DFT results

DFT-r2SCAN gives Ti3Mo3PdAl (R3) a formation energy of -0.27 eV/atom.
DFT-PBEsol predicts that InGaAlAs3 (Cc) (remark: doubtful) has a low-frequency dielectric constant of 15.1.
PET-MAD-S 1.6+D3(BJ) (machine-learned potential) gives AgAlS4Si (I-4) a lowest zone-center optical phonon frequency (negative if imaginary) of 64.58 cm-1, a lattice thermal conductivity (κxx + κyy + κzz)/3 at 300 K of 2.699 W/(m·K), a κph(300 K) perpendicular to the c axis of 2.721 W/(m·K), a lattice thermal conductivity in the c direction at 300 K of 2.656 W/(m·K) and an isotopically pure lattice thermal conductivity κ_pure at 300 K, averaged over x, y and z of 2.718 W/(m·K).
PBEsol+D3 gives Sr2CaSbBr2Cl (P4/mmm) a me* of 0.35 mₑ.
DFT-r2SCAN predicts that Bi2In2OS5 (P1) (-0.75% biaxial strain parallel to (010)) has a low-frequency dielectric constant of 39.8.
DFT-PBEsol gives samarium iridium germanide (SmIr2Ge2) (I4/mmm) a lowest zone-center optical phonon frequency (negative if imaginary) of 101.8 cm-1.
DFT-PBEsol gives the Zr-Nb compound Zr5Nb (C2/m) a volume per atom of 21.2 Å³/atom.
DFT-PBEsol predicts that the Zr-Pd-Cu-In compound Zr2PdCu3In2 (P-4m2) has a formation energy of -0.40 eV/atom.